Calculations on LiBa2PtO6 (space group P4/mmm) with SevenNet-0 (machine-learned potential) yield a K0 of 95 GPa.
Calculations on WMg6O8 (space group Fm-3m) with DFT (r2SCAN) yield a K0 of 146 GPa.
Calculations on FeMo3 (space group Pm-3n) (keeping the V3Fe lattice) with PET-OMat-S (machine-learned potential) yield a K0 of 492 GPa.
With r²SCAN+rVV10, we obtain for PbSnAs2 (space group R3m) (keeping the SnSbAs2 lattice) a K0 of 34 GPa.
Calculations on MnZn4Cd2 (space group I4/mmm) with DFT (PBEsol) (remark: not the ground state) yield a K0 of 101 GPa.
With PET-MAD-S 1.6 (machine-learned potential), we obtain for Hg2Mg2CsAs3 (space group Pmmm) a K0 of 30 GPa.
With rev-vdW-DF2, we obtain for H4GeNCl3 (space group R3) a K0 of 11 GPa.
Calculations on Ba3GeAlSn2 (space group Imm2) with hybrid DFT (HSE06) yield a K0 of 33 GPa.